Computed values

Q: What does LAK give for Al4 B1 Sb5 (space group I-4m2)?
A: The formation energy from the elements is -0.02 eV per atom.

Q: What does MACE-MPA-0 (machine-learned potential) give for Sr2BiSbO2S3 (space group P1)?
A: The mean atomic volume is 23.0 Å3/atom.